1. wurtzite InN, +3% shear strain between [1-100] and [0001]: rev-vdW-DF2 strain energy per atom 1.990 meV per atom, shear stress τ 1.326 GPa
2. MgGeP2O8 (C2/m), -1% uniaxial strain along [001]: PBEsol strain energy per atom 0.369 meV per atom, applied uniaxial stress (σ > 0 for tension) -1.128 GPa
3. Zn2PdBaSi (I4mm), +3% shear strain between [110] and [001]: SevenNet-l3i5 (machine-learned potential) strain energy per atom 1.735 meV per atom, shear stress τ 0.865 GPa
4. NbLi3O4 (I4/mmm), +0.75% biaxial strain in the (110) plane: PBEsol strain energy per atom 0.713 meV per atom, ⟨σ_∥⟩ (tension positive) 1.702 GPa
5. ZnHg2CdTe4 (P-4m2), +2% biaxial strain in the (110) plane, other dimensions held: PBEsol+D3 strain energy per atom 7.231 meV per atom, ⟨σ_∥⟩ (tension positive) 1.817 GPa
6. Ga2In3P4Sb (R3m), +1.6% biaxial strain in the (0001) plane, other dimensions held: GFN1-xTB (tight binding) strain energy per atom 5.479 meV per atom, ⟨σ_∥⟩ (tension positive) 2.049 GPa
7. MgCN2 (R-3m), -2% uniaxial strain along [11-20]: PBEsol strain energy per atom 1.817 meV per atom, applied uniaxial stress (σ > 0 for tension) -2.601 GPa
8. stannite-type HgCu2GeS4, -1.5% uniaxial strain along [110]: PBEsol strain energy per atom 1.184 meV per atom, applied uniaxial stress (σ > 0 for tension) -1.299 GPa
9. Zn3BeS4 (P-43m), +0.8% uniaxial strain along [001]: LDA strain energy per atom 0.264 meV per atom, applied uniaxial stress (σ > 0 for tension) 0.611 GPa
10. alpha′-InAg3 (Pm-3m), +0.5% uniaxial strain along [111]: r²SCAN (remark: doubtful: the k-mesh, or the interpolation on it, may be too coarse) strain energy per atom -0.027 meV per atom, applied uniaxial stress (σ > 0 for tension) 0.110 GPa
11. In4Se5S (Cm), +2.4% uniaxial strain along [010], other dimensions held: PET-OMat-S+D3(BJ) (machine-learned potential) strain energy per atom 4.023 meV per atom, applied uniaxial stress (σ > 0 for tension) 2.122 GPa
12. AlGaBP3 (P3m1), -0.75% biaxial strain in the (0001) plane: rSCAN strain energy per atom 1.410 meV per atom, ⟨σ_∥⟩ (tension positive) -1.649 GPa
13. Al4P3As (R3m), -0.5% biaxial strain in the (0001) plane: GFN1-xTB (tight binding) strain energy per atom 0.502 meV per atom, ⟨σ_∥⟩ (tension positive) -0.764 GPa
14. InY3N (Pm-3m), +0.75% biaxial strain in the (001) plane: PET-OMat-S (machine-learned potential) strain energy per atom 1.507 meV per atom, ⟨σ_∥⟩ (tension positive) 1.413 GPa
15. Hg3BeTeS3 (R3m), -0.8% uniaxial strain along [1-100]: r²SCAN strain energy per atom 0.231 meV per atom, applied uniaxial stress (σ > 0 for tension) -0.371 GPa
16. Mg2AgZn2Hg (C2/m), +0.75% biaxial strain in the (001) plane: PET-OMat-S (machine-learned potential) strain energy per atom 0.637 meV per atom, ⟨σ_∥⟩ (tension positive) 0.710 GPa
17. hexagonal Pd2Ge (P-62m), +3% biaxial strain in the (0001) plane, other dimensions held: SevenNet-l3i5 (machine-learned potential) strain energy per atom 25.91 meV per atom, ⟨σ_∥⟩ (tension positive) 8.312 GPa
18. KRb2CsS2 (P-4m2), +3.6% uniaxial strain along [100]: rev-vdW-DF2 strain energy per atom 2.459 meV per atom, applied uniaxial stress (σ > 0 for tension) 0.593 GPa
19. ZnS (P3m1), +0.8% biaxial strain in the (0001) plane: Stillinger-Weber (force field) strain energy per atom 0.735 meV per atom, ⟨σ_∥⟩ (tension positive) 0.737 GPa
20. Tl3YAc2Te6 (C2/m), -1% biaxial strain in the (010) plane: PBEsol strain energy per atom 1.413 meV per atom, ⟨σ_∥⟩ (tension positive) -0.629 GPa
21. C (Fd-3m), +2.4% uniaxial strain along [111], other dimensions held: MACE-MPA-0 (machine-learned potential) strain energy per atom 10.14 meV per atom, applied uniaxial stress (σ > 0 for tension) 23.29 GPa
22. SrBa2Cl6 (P-62m), +4.5% shear strain between [1-100] and [0001]: r2SCAN+D3(BJ)-ATM strain energy per atom 3.774 meV per atom, shear stress τ 0.976 GPa
23. ZnLaSi (P-6m2), +3% biaxial strain in the (0001) plane, other dimensions held: PET-OMAD-S (machine-learned potential) strain energy per atom 22.21 meV per atom, ⟨σ_∥⟩ (tension positive) 5.133 GPa
24. Ru2SrO6 (P-31m), +1.5% shear strain between [1-100] and [0001]: HSE06 (remark: doubtful: the cell isn't fully relaxed) strain energy per atom 0.252 meV per atom, shear stress τ 0.282 GPa